Simulation summary

LaCsS2 [P63/mmc] by r2SCAN meta-GGA -> bulk modulus K 39 GPa
CdInGaSnAs4 [I-4] by rev-vdW-DF2 -> bulk modulus K 51 GPa
MgLa2Ca [P4mm] by DFT (PBEsol) -> bulk modulus K 25 GPa
Ca4Sr2P3At3 [C2/m] by DFT (PBEsol) -> bulk modulus K 34 GPa